formula; symmetry; theory; static k value; experiment
InI; #63; HSE06+D3; 36.1; static permittivity = 26 (orthorhombic, 298 K)
monoclinic SmPO4; -; BLYP; 12.8; static permittivity = 11.1 (ceramic, microwave frequency)